First-principles data

PET-MAD-S 1.6 (machine-learned potential) predicts that GaAlBAs3 [Imm2] has a Debye characteristic temperature from elastic data of 423.1 K.
PBEsol+SOC gives Sr$_{2}$Fe$_{2}$OSe$_{2}$F$_{2}$ [I4/mmm, tetragonal] (P = 8 GPa) a DOS within ~0.2 eV of E$_{F}$ of 0.567 states/eV per atom, a largest atomic spin magnetic moment of 3.152 μB and a maximum magnitude of the site-projected orbital moment of 0.044 μB.